Simulation summary

Q: What does r²SCAN+rVV10 give for AlSiSe in R-3m?
A: The bulk modulus is 38 GPa.

Q: What does HSEsol give for AlZnCd2Si2As5Se in P1?
A: The calculated smallest direct band-gap energy E_g,dir is 2.03 eV, the calculated band gap including spin-orbit coupling is 1.88 eV, the mass per unit volume is 4.95 g/cm³ and the ΔE vs. competing phases is 29 meV/atom.

Q: What does HSE06 give for LaSiO2N in P4/mmm?
A: The magnetic moment is 0.0 μB per atom.

Q: What does r2SCAN give for the Y3LaBaSi3O13 (20-1) surface in P2_1?
A: The surface energy σ is 1.2 J m⁻².

Task: estimate the TASK result for CoZrAs in F-43m.
Answer: calculated TASK lowest direct band gap minus fundamental band gap 0.82 eV

Task: estimate the r2SCAN result for Mo2W3Te6S4 in P1.
Answer: bulk modulus 28 GPa

Task: estimate the r²SCANh result for Ti2PoO6 in Pbcn.
Answer: calculated band gap 3.7 eV

Q: What does Boltzmann equation in r²SCAN+rVV10 give for h-BN?
A: The r2SCAN BTE coherent share of κ_lat at 300 K is 0.00 %, the κ_L anisotropy (max/min) at 300 K from the r²SCAN phonon BTE is 43.35, the smallest principal value of the lattice thermal conductivity tensor at 300 K from the Boltzmann transport equation with r²SCAN is 6.62 W m⁻¹ K⁻¹, the average frequency-normalised phonon linewidth at 300 K (Boltzmann transport, r2SCAN) is 0.50 %, the Tr(κ_L)/3 at 300 K from DFT (r2SCAN) and the Boltzmann transport equation is 193.53 W m⁻¹ K⁻¹ and the average lattice thermal conductivity at 300 K for a grain size of 20 nm (r2SCAN+rVV10) is 44.7 W m⁻¹ K⁻¹.
In the lab, it shows a thermal conductivity of 20 W/(m K) (α (hexagonal), ceramic).

Q: What does r2SCAN give for NiCo2B in Pnma?
A: The magnetic moment is 0.8 μB per atom.

Q: What does r²SCAN+rVV10 give for the BeSrLiSi (100) surface in Cmcm?
A: The work function Φ is 3.3 eV.

Q: What does r2SCAN give for δ-LaB3O6?
A: The bulk modulus is 183 GPa.

Q: What does r2SCAN give for AgCuSi in P6_3/mmc?
A: The mass per unit volume is 7.51 g/cm³, the cohesive energy is 3.55 eV per atom and the total DOS at the Fermi energy is 0.301 per eV per atom.

Task: estimate the r²SCAN+rVV10 result for the InLiSi (331) surface in F-43m (remark: may be polar).
Answer: surface energy σ 0.9 J m⁻²

Task: estimate the r2SCAN result for AlScLa2O6 in R-3.
Answer: magnetic moment 0.0 μB per atom

Q: What does r²SCAN+rVV10 give for ZnAlBiTe in R3m?
A: The mass per unit volume is 5.93 g/cm³, the ΔE vs. competing phases is 29 meV/atom and the cohesive energy is 2.86 eV per atom.

Q: What does HSE06 give for AgAs2 in Pca2_1?
A: The V/N is 23 Å³/atom.

Q: What does r2SCAN give for Be2AcSmO5 in P2_1/c (remark: 4f moments left out)?
A: The magnetic moment is 0.0 μB per atom.

Q: What does a learned potential (on structures that it relaxed and DFT didn't) give for Sc4MgLi2Si8O24 in C2/m (ion: Li, by: vacancy, directions: 1)?
A: The ML-potential V_Li hopping barrier E_mig for the easiest percolating pathway is 1.11 eV.

Q: What does HSE06 give for GaPtS in P2_1/c?
A: The mass per unit volume is 9.51 g/cm³ and the ΔE vs. competing phases is 188 meV/atom.

Q: What does r2SCAN give for Al5Au3Lu2 in Cmc2_1?
A: The bulk modulus is 111 GPa.

Task: estimate the AMSET without the carriers' screening of phonons (r²SCAN's bands fitted to HSE06's, with spin-orbit coupling) result for Be3As2 in I-42d (temperature: 300, bands: hse06, carriers: electrons, doping: 19).
Answer: electron mobility at 300 K (AMSET) 412 cm² V⁻¹ s⁻¹, electron drift mobility along the second-best axis at T = 300 K from AMSET 533 cm² V⁻¹ s⁻¹, Fröhlich scattering fraction for electrons in the impurity-free crystal at 300 K 88 %, intrinsic electron–polar-phonon scattering rate at 300 K 12.7 per ps, electron mobility at n = 10¹⁹ cm⁻³ and 300 K (AMSET) 157 cm² V⁻¹ s⁻¹ and electrical conductivity σ calculated with AMSET for 10¹⁹ cm⁻³ electron doping at 300 K 251 S/cm

Task: estimate the r²SCAN+rVV10 result for IrBe4Al in F-43m.
Answer: shear modulus 185 GPa and Young's modulus E 422 GPa

Task: estimate the r²SCAN+rVV10 result for SnPrNaS3 in P3m1.
Answer: shear modulus 26 GPa and Young's modulus E 65 GPa

Task: estimate the HSE06 result for MnMgB4 in Pbam.
Answer: calculated band gap 0.4 eV